Simulation summary

An O atom (bonded to 2 In and 1 Ga; 3.28 Å from the defect) at interstitial H (charge -1; as a hydroxyl; nearest metals In at 2.5 Å, Ga at 2.6 Å, In at 2.8 Å, In at 2.8 Å and Zn at 2.9 Å) in low-density amorphous InGaZnO4 (5.53 g/cm³) was studied in r2SCAN (remark: such values missed their lab check; a learned potential made the glass; it may ionize in a larger cell; metals trap two of the electrons, and in HSE06 such forms are almost never as stable as charge +1), where its ¹⁷O quadrupole coupling C_Q (eQV_zz/h) equals 5.71 MHz and its EFG asymmetry parameter η equals 0.50.